crystal, space group, method, remark, net magnetic moment μ [μ_B/atom]
HgTeO3, "P-1, #2", r2SCANh, -, 0.00
MnEuSrO4, "I4mm, #107", r2SCANh, the magnetic order is undecided, 0.43
Cd2HgTe3, "Cc, #9", HSE06+D3, -, 0.00
InAs2Te, "P4/mmm, #123", r2SCAN+rVV10, -, 0.00
ZnHg17Mg18S36, "C2, #5", r2SCANh, -, 0.00
RhSr, "R-3m, #166", r²SCAN, the magnetic order is undecided, 0.00
ordered Hf0.5Ti0.5Pd3, "P63/mmc, #194", r²SCAN, -, 0.00
Sn24Ge7VTe32, R3m, r2SCAN+rVV10, the magnetic order is undecided, 0.05
SrBiMnFeO6, R3, HSE, -, 0.80
2H-CoBaO3, -, r2SCAN+rVV10, the magnetic order is undecided, 0.20
BaLi2SiTe4, "I-42m, #121", HSE, -, 0.00
InPdCa, "Pnma, #62", r²SCAN, -, 0.00
Cs16Hg7SnI8Br24, Cm, HSEsol, -, 0.00
PbTi2C, "P63/mmc, #194", r2SCAN+rVV10, -, 0.00
double perovskite WMgGdNaO6, -, r²SCAN, -, 0.00
La3GaBr3, Pm-3m, r2SCAN+rVV10, -, 0.00
Al72HgLa23, "P-6m2, #187", GGA-PBEsol, -, 0.00
CdMg2TeO6, "R3, #146", HSE, -, 0.00
IrRe5Ti6, "Immm, #71", r²SCAN, -, 0.00
Nb2Ba3O8, "R-3, #148", r²SCAN, -, 0.00
Sc2InSe4, Cmcm, r²SCAN, -, 0.00
AuLa4Cl3, "I4/mmm, #139", r2SCAN+rVV10, -, 0.00
Al2CaO4, "P21/m, #11", PBE0, -, 0.00
Nb8MgY7O32, "P1, #1", r2SCANh, -, 0.02
Pd5Sr2Li5, "Pmmm, #47", MS2, -, 0.00
SnNiF4, "P-1, #2", r2SCAN+U, -, 0.00
TbPt2Al, P63/mmc, r²SCAN, 4f moments left out, 0.00
Ca2ZrO3, Immm, r²SCAN, -, 0.00
CaThBr6, Pmma, r2SCAN+rVV10, -, 0.00
Ga2O3, Cc, r2SCAN+rVV10, -, 0.00
Sc3Mg4Al, P4mm, GGA-PBEsol, -, 0.00
Cd3Au2Ca3, "P-62m, #189", r²SCAN, -, 0.00